formula & system & functional & remark & activation energy relative to the separately adsorbed reactants [eV] \\
\hline
TaI₅* + SiH₃* → TaI₄* + SiH₃I* on TaSi₂(101̄2) (Si termination) & - & RPBE//rev-vdW-DF2 & close to its periodic image, so may depend on the cell's size; the barrier may be far too high, as the path may not begin at the reactant's lowest pose; further bonds break past the saddle & 1.33 \\
the reaction NiCp2* + H* → Ni(Cp)* + CpH* on Ni/Si-terminated NiSi(111) & - & rev-vdW-DF2 & this method missed its lab check; the surface itself rearranges; the saddle is only one stage's, and another may be higher; DFT didn't follow the whole path & 1.72 \\
the reaction RhH(CO)4* + O* → RhH(CO)3* + CO2* on Rh(111) & - & r2SCAN+rVV10//rev-vdW-DF2 & the same calculation in rev-vdW-DF2 missed its lab check; a bond is so stretched that an adsorbate may be little more than its pieces; the barrier may be far too high, as the path may not begin at the reactant's lowest pose; only an estimate, as no saddle converged; the slab's lower magnetic state isn't used & 1.51 \\
reaction Ir(EtCp)(chd)* + O* → Ir(EtCp)* + cyclo[CH(O)CHCH2CH2CHCH]* on Ir(211) & chd: 1,3-cyclohexadiene & RPBE//rev-vdW-DF2 & the path may rise further; the barrier may be too low, as DFT didn't follow the whole path; a much lower path may exist; only an estimate, as no saddle converged & 2.93 \\
the reaction Al(C2H5)3F* + TaF4* → Al(C2H5)2F* + Ta(C2H5)F4* on Al-terminated Al3Ta(110) & - & rev-vdW-DF2 & this method missed its lab check; the saddle is only one stage's, and another may be higher; DFT didn't follow the whole path & 0.66 \\
reaction Mo(EtCp)2* + H* → Mo(EtCp)* + EtCpH* on Mo(110) & EtCpH: 1-ethylcyclopentadiene & RPBE//rev-vdW-DF2 & the saddle is only one stage's, and another may be higher; DFT didn't follow the whole path & 1.43 \\
the reaction Ru(chd)* + O* → Ru(cyclo[CH2CHCHCHCHCH])* + OH* on Ru(10-11) & chd: 1,3-cyclohexadiene & r2SCAN+rVV10//rev-vdW-DF2 & the same calculation in rev-vdW-DF2 missed its lab check & 1.32 \\
the reaction Ta(NH)F5* + H* → Ta(NH)F4* + HF* on N-terminated ε-TaN(10-11) & - & optB88-vdW//rev-vdW-DF2 & the same calculation in rev-vdW-DF2 missed its lab check; freeing the products takes more than this barrier; the barrier may be far too high, as the path may not begin at the reactant's lowest pose; only an estimate, as no saddle converged; a reactant or product has no intact minimum & 1.39 \\
reaction RuF* + H* → Ru* + HF* on Ru/Si-terminated CsCl-type RuSi(110) & - & RPBE//rev-vdW-DF2 & the saddle is only one stage's, and another may be higher; DFT didn't follow the whole path; the top lies below the separated reactants or products & 0.79 \\
the reaction RhCl* + H* → Rh* + HCl* on Al/Rh-terminated RhAl(110) & - & optB88-vdW//rev-vdW-DF2 & the same calculation in rev-vdW-DF2 missed its lab check & 1.43 \\
the reaction Al(CH3CH(CH2)CH3)3* + TiI4* → Al(CH3CH(CH2)CH3)3I* + TiI3* on Al-terminated γ-TiAl(110) & - & r2SCAN+rVV10//rev-vdW-DF2 & the same calculation in rev-vdW-DF2 missed its lab check; the energy of spin polarization is rev-vdW-DF2's; an adsorbed state has a lower form, perhaps behind a barrier; the program warned about an electronic state; close to its periodic image, so may depend on the cell's size; a lower minimum lies just before the saddle; only an estimate, as no saddle converged; the slab's lower magnetic state isn't used; the top lies below the separated reactants or products & -0.74 \\
surface step WBr₅* + SiH₃* → WBr₄* + SiH₃Br* on the silicon-terminated (112) face of tetragonal WSi₂ & - & rev-vdW-DF2 & this method missed its lab check; further bonds break past the saddle; the top lies below the separated reactants or products & 0.18 \\